Simulation summary

tetragonal Al2Cu2Ca [No. 139], aluminum-site gallium (Ga_Al), 1 out of 10; HISS; mean density of states in a window of roughly ±0.4 eV centred on EF: 0.369 states/eV per atom